crystal & system & method & remark & result \\
\hline
amorphous oxide of Ga and Zn in the atomic ratio 1:1 & Ga atom (bonded to 4 O; 2.86 Å from the defect) at interstitial H (charge -1; as H on metal; nearest metals Zn at 1.6 Å, Zn at 1.8 Å, Ga at 2.9 Å, Zn at 3.2 Å and Zn at 3.3 Å) & HSE06 on r2SCAN geometries & such values missed their lab check; a learned potential made the glass; usually not the lowest form at this charge; the sign means little, as η is near 1 & ⁷¹Ga quadrupole coupling C_Q (eQV_zz/h) -11.2 MHz \\
amorphous In-Ga-Zn oxide (In:Ga:Zn = 2:1:1) & Ga atom (neighbours O at 1.79, 1.86, 1.87 and 1.92 Å; nearest metal In at 3.02 Å; 3.35 Å from the defect) at interstitial H (charge +1; as a hydroxyl; nearest metals Ga at 2.4 Å, Ga at 2.6 Å, Ga at 2.8 Å, In at 3.1 Å and Zn at 3.1 Å) & r2SCAN & such values missed their lab check; a learned potential made the glass & ⁷¹Ga quadrupole coupling C_Q (eQV_zz/h) -15.6 MHz; EFG asymmetry parameter η 0.75 \\
amorphous Ga2O3 & Ga atom (bonded to 4 O; 3.48 Å from the defect) at an O vacancy (charge 0; the missing O was bonded to 3 Ga; nearest metals Ga at 1.6 Å, Ga at 1.7 Å, Ga at 1.8 Å, Ga at 3.2 Å and Ga at 3.4 Å) & HSE06 on r2SCAN geometries & such values missed their lab check; a learned potential made the glass & ⁷¹Ga quadrupole coupling C_Q (eQV_zz/h) -14.4 MHz \\
amorphous In-Ga-Zn oxide (In:Ga:Zn = 1:3:2) & Ga atom (bonded to 4 O; to 5 O without the defect; 2.38 Å from the defect) at an O vacancy (charge +2; the missing O was bonded to 1 In, 2 Ga and 1 Zn; nearest metals In at 2.1 Å, Zn at 2.3 Å, Ga at 2.4 Å, Ga at 2.4 Å and In at 2.8 Å) & LAK on r2SCAN geometries & such values missed their lab check; a learned potential made the glass & ⁷¹Ga quadrupole coupling C_Q (eQV_zz/h) 17.7 MHz \\
amorphous oxide of In and Ga in the atomic ratio 3:1 & Ga atom (bonded to 5 O; to 4 O without the defect; 3.78 Å from the defect) at an O vacancy holding one H (charge +1; as H on metal; the missing O was bonded to 3 In and 1 Ga; nearest metals In at 2.0 Å, In at 2.4 Å, Ga at 2.5 Å, In at 2.6 Å and In at 2.8 Å) & r2SCAN & such values missed their lab check; a learned potential made the glass; includes a lasting rearrangement of the glass & ⁷¹Ga quadrupole coupling C_Q (eQV_zz/h) 20.9 MHz; EFG asymmetry parameter η 0.53 \\
amorphous Ga-Zn oxide (Ga:Zn = 2:1) & Ga atom (bonded to 5 O; 3.52 Å from the defect) at an O vacancy holding one H (charge +1; as H on metal; the missing O was bonded to 2 Ga and 1 Zn; nearest metals Ga at 1.7 Å, Zn at 1.8 Å, Ga at 3.0 Å, Zn at 3.3 Å and Ga at 3.5 Å) & r2SCAN & such values missed their lab check; a learned potential made the glass & ⁷¹Ga quadrupole coupling C_Q (eQV_zz/h) 15.7 MHz; EFG asymmetry parameter η 0.71 \\
amorphous Ga-Zn oxide (Ga:Zn = 5:1) & Ga atom (bonded to 4 O; 3.86 Å from the defect) at interstitial H (charge -1; as H on metal; nearest metals Ga at 1.6 Å, Zn at 2.0 Å, Ga at 3.1 Å, Zn at 3.1 Å and Zn at 3.2 Å) & HSE06 on r2SCAN geometries & such values missed their lab check; a learned potential made the glass; usually not the lowest form at this charge; includes a lasting rearrangement of the glass & ⁷¹Ga quadrupole coupling C_Q (eQV_zz/h) 23.7 MHz \\
amorphous InGaZnO_x (In/Ga/Zn molar ratio 2/3/1) & Ga atom (with a share of the trapped electrons; neighbours O at 1.84, 1.92 and 1.93 Å; nearest metal In at 2.75 Å; 1.98 Å from the defect) at an O vacancy (charge 0; the missing O was bonded to 1 In, 1 Ga and 1 Zn; nearest metals In at 1.8 Å, Ga at 2.0 Å, Zn at 2.2 Å, In at 3.3 Å and In at 3.5 Å) & LAK on r2SCAN geometries & such values missed their lab check; a learned potential made the glass; includes a lasting rearrangement of the glass; the sign means little, as η is near 1 & ⁷¹Ga quadrupole coupling C_Q (eQV_zz/h) -16.6 MHz; EFG asymmetry parameter η 0.90 \\
amorphous oxide of In and Ga in the atomic ratio 1:5 & Ga atom (bonded to 4 O; 3.37 Å from the defect) at an O vacancy (charge +2; the missing O was bonded to 3 Ga; nearest metals Ga at 2.2 Å, Ga at 2.3 Å, Ga at 2.3 Å, Ga at 3.4 Å and In at 3.4 Å) & LAK on r2SCAN geometries & such values missed their lab check; a learned potential made the glass & ⁷¹Ga quadrupole coupling C_Q (eQV_zz/h) -11.5 MHz \\
amorphous In-Ga-Zn oxide (In:Ga:Zn = 4:1:1) & Ga atom (bonded to 5 O at 1.84 to 2.03 Å), defect-free, quenched sample 6 & HSE06 on r2SCAN geometries & such values missed their lab check; a learned potential made the glass & ⁷¹Ga quadrupole coupling C_Q (eQV_zz/h) -21.8 MHz \\
amorphous oxide of In and Ga in the atomic ratio 1:2 & Ga atom (neighbours O at 1.81, 1.85 and 1.87 Å; H at 1.59 Å; nearest metal In at 3.35 Å; 1.59 Å from the defect) at an O vacancy holding one H (charge -1; as H on metal; the missing O was bonded to 3 Ga; nearest metals Ga at 1.6 Å, Ga at 2.1 Å, Ga at 2.9 Å, In at 3.1 Å and In at 3.4 Å) & r2SCAN & such values missed their lab check; a learned potential made the glass; metals trap two of the electrons, and in HSE06 such forms are almost never as stable as charge +1; includes a lasting rearrangement of the glass & ⁷¹Ga quadrupole coupling C_Q (eQV_zz/h) 18.6 MHz; EFG asymmetry parameter η 0.50 \\
amorphous Ga-Zn oxide (Ga:Zn = 1:2) & Ga atom (neighbours O at 1.81, 1.89 and 1.90 Å; H at 1.62 Å; nearest metal Ga at 2.98 Å; 1.62 Å from the defect) at an O vacancy holding one H (charge +1; as H on metal; the missing O was bonded to 1 Ga and 3 Zn; nearest metals Ga at 1.8 Å, Zn at 2.3 Å, Zn at 2.4 Å, Zn at 2.5 Å and Zn at 3.6 Å) & r2SCAN & such values missed their lab check; a learned potential made the glass; the sign means little, as η is near 1 & ⁷¹Ga quadrupole coupling C_Q (eQV_zz/h) -12.2 MHz; EFG asymmetry parameter η 0.99 \\
amorphous InGaZnO_x (In/Ga/Zn molar ratio 1/3/6) & Ga atom (bonded to 4 O; 3.90 Å from the defect) at an O vacancy (charge 0; the missing O was bonded to 1 Ga and 3 Zn; nearest metals Zn at 1.5 Å, Ga at 2.2 Å, Zn at 2.4 Å, Zn at 2.6 Å and Ga at 3.1 Å) & r2SCAN & such values missed their lab check; a learned potential made the glass; it may ionize in a larger cell & ⁷¹Ga quadrupole coupling C_Q (eQV_zz/h) 11.5 MHz; EFG asymmetry parameter η 0.51 \\
amorphous InGaZnO_x (In/Ga/Zn molar ratio 3/1/1) & Ga atom (bonded to 5 O; 3.94 Å from the defect) at interstitial H (charge -1; as H on metal; nearest metals In at 1.8 Å, In at 2.2 Å, In at 2.8 Å, Ga at 3.6 Å and In at 3.6 Å) & LAK on r2SCAN geometries & such values missed their lab check; a learned potential made the glass; the structure isn't a minimum in HSE06; usually not the lowest form at this charge; includes a lasting rearrangement of the glass & ⁷¹Ga quadrupole coupling C_Q (eQV_zz/h) -32.3 MHz \\
amorphous InGaZnO_x (In/Ga/Zn molar ratio 1/4/1) & Ga atom (bonded to 4 O; to 5 O without the defect; 2.38 Å from the defect) at an O vacancy (charge +2; the missing O was bonded to 2 Ga and 1 Zn; nearest metals Ga at 1.6 Å, Ga at 2.4 Å, Zn at 2.7 Å, Ga at 3.0 Å and Ga at 3.5 Å) & LAK on r2SCAN geometries & such values missed their lab check; a learned potential made the glass; includes a lasting rearrangement of the glass & ⁷¹Ga quadrupole coupling C_Q (eQV_zz/h) -11.3 MHz \\
amorphous InGaZnO_x (In/Ga/Zn molar ratio 3/2/1) & Ga atom (bonded to 4 O at 1.79 to 1.86 Å), sample 4, generated by quenching, no defect introduced & r2SCAN & such values missed their lab check; a learned potential made the glass & ⁷¹Ga quadrupole coupling C_Q (eQV_zz/h) 11.3 MHz; EFG asymmetry parameter η 0.86 \\
amorphous InGaZnO_x (In/Ga/Zn molar ratio 2/1/3) & Ga atom (bonded to 4 O and 1 H; to 4 O without the defect; 1.81 Å from the defect) at interstitial H (charge -1; as H on metal; nearest metals Zn at 1.7 Å, Ga at 1.8 Å, In at 2.6 Å, Ga at 3.0 Å and Zn at 3.0 Å) & LAK on r2SCAN geometries & such values missed their lab check; a learned potential made the glass; usually not the lowest form at this charge; the sign means little, as η is near 1 & ⁷¹Ga quadrupole coupling C_Q (eQV_zz/h) 10.1 MHz \\
amorphous InGaZnO_x (In/Ga/Zn molar ratio 1/1/2) & Ga atom (bonded to 4 O; 3.29 Å from the defect) at an O vacancy (charge 0; the missing O was bonded to 2 In and 2 Zn; nearest metals Zn at 1.6 Å, In at 1.9 Å, In at 2.4 Å, Zn at 2.6 Å and Ga at 3.3 Å) & LAK on r2SCAN geometries & such values missed their lab check; a learned potential made the glass & ⁷¹Ga quadrupole coupling C_Q (eQV_zz/h) 11.5 MHz \\
underdense amorphous InGaZnO$_4$ of density 5.24 g/cm³ & Ga atom (bonded to 4 O; 3.80 Å from the defect) at an O vacancy with one H 2.3 Å away (charge +1; as H on metal; the missing O was bonded to 1 In, 1 Ga and 1 Zn; the metals nearest to the vacant site are In at 2.1 Å, Zn at 2.4 Å, Ga at 3.3 Å, In at 3.5 Å and Zn at 3.7 Å) & HSE06 on r2SCAN geometries & such values missed their lab check; a learned potential made the glass; includes a lasting rearrangement of the glass; the sign means little, as η is near 1 & ⁷¹Ga quadrupole coupling C_Q (eQV_zz/h) -13.6 MHz \\
amorphous oxide of In and Ga in the atomic ratio 2:1 & Ga atom (bonded to 5 O; 3.78 Å from the defect) at interstitial H (charge +1; as a hydroxyl; nearest metals Ga at 2.4 Å, In at 2.6 Å, Ga at 2.7 Å, In at 2.7 Å and Ga at 2.8 Å) & HSE06 on r2SCAN geometries & such values missed their lab check; a learned potential made the glass & ⁷¹Ga quadrupole coupling C_Q (eQV_zz/h) 8.4 MHz \\
amorphous oxide of Ga and Zn in the atomic ratio 1:5 & Ga atom (bonded to 4 O at 1.82 to 1.90 Å), sample 7, generated by quenching, no defect introduced & r2SCAN & such values missed their lab check; a learned potential made the glass & ⁷¹Ga quadrupole coupling C_Q (eQV_zz/h) 6.8 MHz; EFG asymmetry parameter η 0.71 \\
amorphous InGaZnO_x (In/Ga/Zn molar ratio 1/1/4) & Ga atom (bonded to 4 O at 1.84 to 1.92 Å), sample 5, generated by quenching, no defect introduced & r2SCAN & such values missed their lab check; a learned potential made the glass & ⁷¹Ga quadrupole coupling C_Q (eQV_zz/h) -14.4 MHz; EFG asymmetry parameter η 0.78 \\